Compound  Space group  Functional  V/N [Å3/atom]
NaAlP₂Se₆  C2, No. 5  HSE06+D3  25